{"formula": "amorphous SiO2 with an amorphous HfO2 overlayer", "case": "interstitial H (charge -1; 2.9 Å into the amorphous HfO2 from the interface; nearest its centre are H at 0.0 Å, Hf at 1.9 Å and Hf at 2.1 Å) in a stack", "xc": "PBEsol on HSE06 geometries", "remark": "atoms' shifts narrowly missed their lab check; one small model of the interface; includes a wider rearrangement of the stack", "defect-induced O 1s BE shift without final-state effects (one atom 2.4 Å from the defect center, lower signed value of the 2 site types there) [eV]": -0.26, "defect-induced initial-state O 1s binding-energy shift for one atom 2.4 Å from the defect center (higher-valued of 2 site types at that distance) [eV]": 0.43, "defect-induced initial-state O 1s core-level shift for one atom 2.6 Å from the defect center [eV]": 0.04, "defect-induced initial-state O 1s core-level shift for one atom 2.9 Å from the defect center [eV]": 0.00, "defect-induced initial-state O 1s core-level shift for one atom 3.3 Å from the defect center [eV]": -0.23, "defect-induced initial-state Hf 4f core-level shift for one atom 3.3 Å from the defect center [eV]": -0.45}
{"formula": "Hf0.5Zr0.5O2/SiO2/Si(001)", "case": "Si dangling bond (backed by three Si) (charge 0; spin moment 1 μB; 0.6 Å into the Si from the Si/SiO2 interface at the channel's upper face; nearest its centre are Si at 0.0 Å, Si at 2.3 Å and Si at 2.4 Å) in a stack", "xc": "PBEsol on HSE06 geometries", "remark": "atoms' shifts narrowly missed their lab check; one small model of the interface", "defect-induced initial-state O 1s core-level shift for one atom 4.4 Å from the defect center [eV]": 0.00}
{"formula": "SiO2 on (1-100)-oriented SiC (4H polytype)", "case": "interstitial C (charge +2; 5.2 Å into the amorphous SiO2 from the interface; nearest its centre are C at 0.0 Å, O at 1.1 Å and Si at 2.0 Å) in a stack", "xc": "PBEsol on HSE06 geometries", "remark": "atoms' shifts narrowly missed their lab check; one small model of the interface; atoms move off their sites", "defect-induced initial-state O 1s core-level shift for one atom 3.4 Å from the defect center [eV]": 1.19, "defect-induced Si 2p BE shift without final-state effects (one atom 3.7 Å from the defect center, lower signed value of the 2 site types there) [eV]": 0.92, "defect-induced initial-state Si 2p binding-energy shift for one atom 3.7 Å from the defect center (higher-valued of 2 site types at that distance) [eV]": 1.43, "defect-induced O 1s BE shift without final-state effects (one atom 3.8 Å from the defect center, lower signed value of the 2 site types there) [eV]": 0.66, "defect-induced initial-state O 1s binding-energy shift for one atom 3.8 Å from the defect center (higher-valued of 2 site types at that distance) [eV]": 0.94, "change in O 1s binding energy on introducing the defect (initial-state model, 2-atom average for the lower-valued of 2 kinds of site 3.9 Å from the defect centre) [eV]": 0.74}
{"formula": "TiN(111)/o-Hf0.5Zr0.5O2/TiN(111) capacitor with 5.6 excess O atoms/nm²", "case": "interstitial N (1.5 Å outside the electrode's outer plane that the polarization points towards; nearest its centre are N at 0.0 Å, Ti at 2.1 Å and Hf at 2.1 Å) in a stack", "xc": "PBEsol on r2SCAN geometries", "remark": "atoms' shifts narrowly missed their lab check; one small model of the interface; the oxide has a head-to-head domain wall; includes a wider rearrangement of the stack", "defect-induced initial-state O 1s core-level shift for one atom 3.4 Å from the defect center [eV]": -0.08}
{"formula": "amorphous In3GaZn2O8 with an amorphous Al2O3 overlayer", "case": "C on O's site with added H (charge +7; 0.6 Å into the amorphous In3GaZn2O8 from the interface; nearest its centre are O at 0.9 Å, H at 1.1 Å and C at 1.1 Å) in a stack", "xc": "PBEsol on HSE06 geometries", "remark": "atoms' shifts narrowly missed their lab check; one small model of the interface; includes a wider rearrangement of the stack; an unsure alignment; atoms move off their sites", "defect-induced initial-state O 1s core-level shift for one atom 3.4 Å from the defect center [eV]": 0.32, "defect-induced initial-state O 1s core-level shift for one atom 3.5 Å from the defect center [eV]": 0.11, "defect-induced initial-state O 1s core-level shift for one atom 3.6 Å from the defect center [eV]": 0.84, "defect-induced initial-state O 1s core-level shift for one atom 4.1 Å from the defect center [eV]": 1.25, "defect-induced initial-state Zn 2p core-level shift for one atom 4.2 Å from the defect center [eV]": 0.10}
{"formula": "SiO2 on Si3N4", "case": "N vacancy with added Cl (charge 0; 1.9 Å into the amorphous SiO2 from the interface; nearest its centre are Cl at 0.0 Å, Si at 2.1 Å and Si at 2.2 Å) in a stack", "xc": "PBEsol on HSE06 geometries", "remark": "atoms' shifts narrowly missed their lab check; one small model of the interface; atoms move off their sites", "defect-induced initial-state O 1s core-level shift for one atom 3.5 Å from the defect center [eV]": 0.45, "defect-induced Si 2p BE shift without final-state effects (one atom 3.5 Å from the defect center, lower signed value of the 2 site types there) [eV]": -0.28, "defect-induced initial-state Si 2p binding-energy shift for one atom 3.5 Å from the defect center (higher-valued of 2 site types at that distance) [eV]": 0.35, "defect-induced initial-state Si 2p core-level shift for one atom 3.6 Å from the defect center [eV]": 0.39}
{"formula": "amorphous In3GaZn2O8 with an amorphous HfO2 overlayer", "case": "interstitial H (charge +1; 6.2 Å into the amorphous In3GaZn2O8 from the interface; nearest its centre are H at 0.0 Å, O at 1.0 Å and O at 1.4 Å) in a stack", "xc": "PBEsol on HSE06 geometries", "remark": "atoms' shifts narrowly missed their lab check; one small model of the interface", "defect-induced initial-state O 1s core-level shift for one atom 2.7 Å from the defect center [eV]": 0.17, "defect-induced initial-state Zn 2p core-level shift for one atom 3.0 Å from the defect center [eV]": 0.23, "change in O 1s binding energy on introducing the defect (initial-state model, 2-atom average for the lower-valued of 2 kinds of site 3.2 Å from the defect centre) [eV]": 0.09, "defect-induced initial-state O 1s binding-energy shift for one atom 3.2 Å from the defect center (higher-valued of 2 site types at that distance) [eV]": 0.17, "defect-induced O 1s BE shift without final-state effects (one atom 3.7 Å from the defect center, lower signed value of the 2 site types there) [eV]": 0.05, "defect-induced initial-state O 1s binding-energy shift for one atom 3.7 Å from the defect center (higher-valued of 2 site types at that distance) [eV]": 0.18}
{"formula": "amorphous Al2O3 with an amorphous HfO2 overlayer", "case": "O vacancy (charge +2; 0.1 Å into the amorphous Al2O3 from the interface; nearest its centre are O at 2.1 Å, Al at 2.1 Å and O at 2.4 Å) in a stack", "xc": "PBEsol on HSE06 geometries", "remark": "atoms' shifts narrowly missed their lab check; one small model of the interface; includes a wider rearrangement of the stack; atoms move off their sites; a lower structure may be missing", "defect-induced initial-state O 1s binding-energy shift for one atom 2.7 Å from the defect center (higher-valued of 2 site types at that distance) [eV]": 0.57, "defect-induced initial-state O 1s core-level shift for one atom 3.0 Å from the defect center [eV]": 0.44, "defect-induced Al 2p BE shift without final-state effects (one atom 3.1 Å from the defect center, lower signed value of the 2 site types there) [eV]": 0.36, "defect-induced initial-state Al 2p binding-energy shift for one atom 3.1 Å from the defect center (higher-valued of 2 site types at that distance) [eV]": 0.55, "defect-induced O 1s BE shift without final-state effects (one atom 3.1 Å from the defect center, lower signed value of the 2 site types there) [eV]": -0.38, "defect-induced initial-state O 1s binding-energy shift for one atom 3.1 Å from the defect center (higher-valued of 2 site types at that distance) [eV]": 0.28}
{"formula": "Si4O5N2/Si(001)", "case": "Si dangling bond (backed by three Si, a model of the Pb1 centre) with added F (charge 0; 0.4 Å into the Si from the interface; nearest its centre are F at 0.8 Å, Si at 0.8 Å and Si at 2.6 Å) in a stack", "xc": "PBEsol on HSE06 geometries", "remark": "atoms' shifts narrowly missed their lab check; one small model of the interface", "defect-induced initial-state O 1s core-level shift for one atom 3.2 Å from the defect center [eV]": -0.18, "defect-induced initial-state Si 2p core-level shift for one atom 3.3 Å from the defect center [eV]": -0.03, "defect-induced initial-state N 1s core-level shift for one atom 3.4 Å from the defect center [eV]": -0.08, "defect-induced initial-state O 1s core-level shift for one atom 3.4 Å from the defect center [eV]": -0.13, "defect-induced O 1s BE shift without final-state effects (one atom 3.6 Å from the defect center, lower signed value of the 2 site types there) [eV]": -0.05, "defect-induced initial-state O 1s binding-energy shift for one atom 3.6 Å from the defect center (higher-valued of 2 site types at that distance) [eV]": 0.05}
{"formula": "m-HfO2(010) with TiN(001) top and bottom electrodes", "case": "Al on Hf's site (3.3 Å into the monoclinic HfO2(010) from the electrode's outer plane; nearest its centre are Al at 0.0 Å, O at 1.8 Å and O at 1.8 Å) in a stack", "xc": "PBEsol on r2SCAN geometries", "remark": "atoms' shifts narrowly missed their lab check; one small model of the interface; the stack has a lower, rebuilt form", "defect-induced O 1s BE shift without final-state effects (one atom 1.8 Å from the defect center, lower signed value of the 2 site types there) [eV]": -0.41, "defect-induced initial-state O 1s binding-energy shift for one atom 1.8 Å from the defect center (higher-valued of 2 site types at that distance) [eV]": 0.06, "defect-induced O 1s BE shift without final-state effects (one atom 1.9 Å from the defect center, lower signed value of the 2 site types there) [eV]": -0.19, "defect-induced initial-state O 1s binding-energy shift for one atom 1.9 Å from the defect center (higher-valued of 2 site types at that distance) [eV]": -0.06, "defect-induced initial-state O 1s core-level shift for one atom 2.0 Å from the defect center [eV]": -0.07, "defect-induced initial-state O 1s core-level shift for one atom 3.0 Å from the defect center [eV]": -0.62}
{"formula": "amorphous InGaZnO4 with an amorphous SiO2 overlayer", "case": "O vacancy with added S (charge 0; 1.5 Å into the amorphous InGaZnO4 from the interface; nearest its centre are S at 0.0 Å, In at 2.5 Å and In at 2.5 Å) in a stack", "xc": "PBEsol on HSE06 geometries", "remark": "atoms' shifts narrowly missed their lab check; one small model of the interface", "defect-induced initial-state O 1s core-level shift for one atom 3.2 Å from the defect center [eV]": -0.11, "initial-state contribution to the defect-induced O 1s binding-energy shift ΔE_B of an individual atom 3.3 Å from the defect center (algebraically 3rd highest of 3 distinct shifts at that distance) [eV]": -0.13, "defect-induced O 1s BE shift without final-state effects (one atom 3.3 Å from the defect center, 2nd highest signed value of the 3 site types there) [eV]": -0.06, "defect-induced initial-state O 1s binding-energy shift for one atom 3.3 Å from the defect center (highest value among 3 site types at that distance) [eV]": 0.08, "defect-induced initial-state O 1s core-level shift for one atom 3.4 Å from the defect center [eV]": 0.02, "defect-induced initial-state Zn 2p core-level shift for one atom 3.5 Å from the defect center [eV]": -0.01}
{"formula": "SiO2/Si(001)", "case": "Si dangling bond (backed by three Si, a centre of the Pb family) (charge -1; 0.8 Å into the Si from the interface; nearest its centre are Si at 0.0 Å, Si at 2.3 Å and Si at 2.4 Å) in a stack", "xc": "PBEsol on HSE06 geometries", "remark": "atoms' shifts narrowly missed their lab check; one small model of the interface", "defect-induced initial-state O 1s core-level shift for one atom 3.5 Å from the defect center [eV]": -0.58, "defect-induced initial-state Si 2p core-level shift for one atom 3.7 Å from the defect center [eV]": -0.38, "defect-induced ΔE_B(Si 2p) (initial state, averaged over 2 atoms 3.8 Å from the defect center) [eV]": -0.39, "defect-induced initial-state Si 2p core-level shift for one atom 3.9 Å from the defect center [eV]": -0.36, "defect-induced ΔE_B(O 1s) (initial state, averaged over 2 atoms 3.9 Å from the defect center) [eV]": -0.35, "defect-induced ΔE_B(O 1s) (initial state, averaged over 2 atoms 4.0 Å from the defect center) [eV]": -0.34}
{"formula": "o-phase Hf0.5Zr0.5O2(100) on an amorphous Al2O3 layer", "case": "interstitial O (charge 0; 4.1 Å into the amorphous Al2O3 from the interface; nearest its centre are O at 0.0 Å, O at 1.4 Å and Al at 1.8 Å) in a stack", "xc": "PBEsol on HSE06 geometries", "remark": "atoms' shifts narrowly missed their lab check; one small model of the interface; the alloy is an ordered stand-in; a lower structure may be missing", "defect-induced O 1s BE shift without final-state effects (one atom 3.1 Å from the defect center, lower signed value of the 2 site types there) [eV]": -0.05, "defect-induced initial-state O 1s binding-energy shift for one atom 3.1 Å from the defect center (higher-valued of 2 site types at that distance) [eV]": 0.30, "defect-induced initial-state Al 2p core-level shift for one atom 3.1 Å from the defect center [eV]": 0.17, "defect-induced initial-state Al 2p core-level shift for one atom 3.2 Å from the defect center [eV]": 0.11}
{"formula": "SiO2 on Si0.5Ge0.5(001) strained to Si", "case": "O vacancy (charge 0; 0.2 Å into the Si0.5Ge0.5 from the interface; nearest its centre are Si at 1.4 Å, Si at 1.4 Å and O at 2.5 Å) in a stack", "xc": "PBEsol on HSE06 geometries", "remark": "atoms' shifts narrowly missed their lab check; one small model of the interface; the alloy is an ordered stand-in", "defect-induced initial-state O 1s core-level shift for one atom 3.6 Å from the defect center [eV]": 0.05, "defect-induced initial-state Ge 2p core-level shift for one atom 3.7 Å from the defect center [eV]": -0.03, "defect-induced ΔE_B(O 1s) (initial state, averaged over 2 atoms 3.8 Å from the defect center) [eV]": 0.00, "defect-induced initial-state Si 2p core-level shift for one atom 3.8 Å from the defect center [eV]": -0.05, "defect-induced initial-state O 1s core-level shift for one atom 3.9 Å from the defect center [eV]": 0.05, "defect-induced initial-state Si 2p core-level shift for one atom 4.0 Å from the defect center [eV]": 0.04}
{"formula": "monoclinic HfO2(001) film with TaN(001) top and bottom electrodes", "case": "Al on Ta's site (0.3 Å outside the electrode's outer plane; nearest its centre are Al at 0.0 Å, O at 1.8 Å and N at 1.8 Å) in a stack", "xc": "PBEsol on r2SCAN geometries", "remark": "atoms' shifts narrowly missed their lab check; one small model of the interface; the stack has a lower, rebuilt form; includes a wider rearrangement of the stack", "defect-induced initial-state O 1s core-level shift for one atom 1.8 Å from the defect center [eV]": 0.46, "defect-induced initial-state N 1s core-level shift for one atom 1.8 Å from the defect center [eV]": -0.05, "defect-induced N 1s BE shift without final-state effects (one atom 1.9 Å from the defect center, lower signed value of the 2 site types there) [eV]": -0.85, "defect-induced initial-state N 1s binding-energy shift for one atom 1.9 Å from the defect center (higher-valued of 2 site types at that distance) [eV]": -0.42, "defect-induced initial-state Ta 4f core-level shift for one atom 2.8 Å from the defect center [eV]": -0.24, "defect-induced initial-state Ta 4f core-level shift for one atom 2.9 Å from the defect center [eV]": 0.17}
{"formula": "amorphous InGaZn4O7 with an amorphous HfO2 overlayer", "case": "O vacancy with added NH (charge +6; 1.6 Å into the amorphous InGaZn4O7 from the interface; nearest its centre are O at 1.7 Å, O at 1.8 Å and H at 1.9 Å) in a stack", "xc": "PBEsol on HSE06 geometries", "remark": "atoms' shifts narrowly missed their lab check; one small model of the interface; includes a wider rearrangement of the stack; an unsure alignment; atoms move off their sites; the passivant doesn't stay bonded at the defect", "defect-induced initial-state O 1s core-level shift for one atom 1.7 Å from the defect center [eV]": 3.33, "defect-induced initial-state O 1s core-level shift for one atom 1.8 Å from the defect center [eV]": 0.08, "defect-induced initial-state Zn 2p core-level shift for one atom 2.0 Å from the defect center [eV]": 0.10, "defect-induced initial-state O 1s core-level shift for one atom 2.1 Å from the defect center [eV]": 3.59, "defect-induced initial-state O 1s core-level shift for one atom 2.5 Å from the defect center [eV]": 0.50, "defect-induced initial-state Hf 4f core-level shift for one atom 2.5 Å from the defect center [eV]": 0.30}
{"formula": "amorphous Al2O3 on amorphous InGaZnO4", "case": "interstitial O (charge -2; 1.8 Å into the amorphous Al2O3 from the interface; nearest its centre are O at 0.0 Å, Al at 1.8 Å and Al at 1.9 Å) in a stack", "xc": "PBEsol on HSE06 geometries", "remark": "atoms' shifts narrowly missed their lab check; one small model of the interface; includes a wider rearrangement of the stack; atoms move off their sites", "defect-induced initial-state O 1s core-level shift for one atom 3.2 Å from the defect center [eV]": -0.44, "defect-induced initial-state Al 2p core-level shift for one atom 3.3 Å from the defect center [eV]": -0.50, "defect-induced initial-state Ga 2p core-level shift for one atom 3.3 Å from the defect center [eV]": -0.29, "defect-induced initial-state O 1s core-level shift for one atom 3.3 Å from the defect center [eV]": 0.09}